First-principles data

With r2SCAN+rVV10, we obtain for monoclinic Ti4NbTe8 [C2/m, monoclinic] an average Bader volume per Ti atom of 11.4 Å^3, an average Bader volume per Nb atom of 16.6 Å^3 and an average Bader volume per Te atom of 34.6 Å^3.
With DFT-HSE06, we obtain for Cu3MgV4O14 [P1] a theoretical minimum vertical gap between the valence and conduction bands of 3.66 eV.
Calculations on tetragonal La2GeMoO8 [I-4, tetragonal] with DFT-r2SCAN yield a hole effective mass in the ab plane of 5.5 m_0 and a hole effective mass along the c axis of 5.9 m_0.
Calculations on monoclinic Ta2Cr3B4 [P2_1/c, monoclinic] with DFT-r2SCAN yield a bulk modulus of 308 GPa.
Calculations on monoclinic La4Al13 [C2/m, monoclinic] with DFT-r2SCAN yield a CIE 1976 lightness of 84, a CIE a* of 0.00, a colour coordinate b* of 0.00 and a metric chroma C*_ab of 0.00.
Calculations on tetragonal Ti2MnNiPt2Al2 [P-4m2, tetragonal] with DFT-r2SCAN yield a C11 of 326 GPa, a C12 of 114 GPa, a C13 of 165 GPa, a C33 of 271 GPa, a C44 of 108 GPa and a C66 of 57.6 GPa.
With DFT-r2SCAN, we obtain for orthorhombic Ca2AuSi3 [Fmmm, orthorhombic] a total DOS at the Fermi energy calculated with SOC of 0.13 per eV per atom.
With DFT-r2SCAN, we obtain for monoclinic YBiO4 [P2_1/c, monoclinic] a V_zz(Y) of 5.04 ×10²¹ V/m², an Y quadrupolar asymmetry parameter η_Q of 0.81, a V_zz(Bi) of 12.5 ×10²¹ V/m², a Bi quadrupolar asymmetry parameter η_Q of 0.43, a magnitude of the Bi quadrupole coupling constant of 127 MHz and a Bi NQR frequency ν_NQR (highest line) of 20.9 MHz.
Calculations on monoclinic Sr2Fe(CO3)F5 [P2_1/c, monoclinic] with r2SCAN+U yield a mean atomic volume of 13.4 Å^3/atom.
With r2SCAN with spin–orbit coupling, we obtain for monoclinic C12H13ClN2O3 [P2_1, monoclinic] a SOC-induced valence-band spin splitting of 0.00 meV and a conduction band spin-splitting energy of 0.00 meV.
With DFT-r2SCAN, we obtain for tetragonal CrMnGa [I4mm, tetragonal] a reflectance at a wavelength of 450 nm of 46 %, a reflectance at a wavelength of 550 nm of 53 %, a reflectance at a wavelength of 633 nm of 50 % and a reflectance at a wavelength of 650 nm of 51 %.
With r2SCAN+rVV10, we obtain for triclinic C9H8O4 [P-1, triclinic] an electron effective mass at 2° from [110] of 4.6 m_0 and an electron effective mass at 9° from [1−10] of 9.3 m_0.